Simulation summary

ωB97M-V/SMD//B3LYP-D4 gives the oxidation of the Si-Si bond in the SiGe cluster model SiH₂(OH)-Si(GeH₃)₃ by aqueous H₂O₂ (with 3 extra water molecules treated explicitly, 1 mol L⁻¹ etchant, oxidation via a multistep mechanism) (remark: this method missed its lab check; in ωB97M-V/SMD it lies below a neighboring minimum, so is no barrier from that side) a Gibbs energy change at 25 °C on going from the separated reactants to transition state 1 (Si-O formation accompanied by 2 H transfers) of 76.9 kJ mol⁻¹ and a TS2 free energy vs. free reactants (2 H transfers, 25 °C) of 77.3 kJ mol⁻¹.
r2SCAN predicts that a Zn atom (bonded to 3 O; to 4 O without the defect; 1.71 Å from the defect) at an O vacancy (charge 0; the missing O was bonded to 3 In and 1 Zn; nearest metals Zn at 1.7 Å, In at 1.8 Å, In at 2.2 Å, In at 2.6 Å and Zn at 3.5 Å) in In-Ga-Zn oxide (amorphous, 2:1:1 metal atomic ratio) (remark: not checked against measurements; a learned potential made the glass; with the core hole its sign may differ) has a Zn 1s BE shift (initial state only) vs. mean Zn BE of the defect-free film of 0.80 eV and a ΔE_B(Zn 1s, initial state) with respect to the same site in the defect-free cell of 1.02 eV.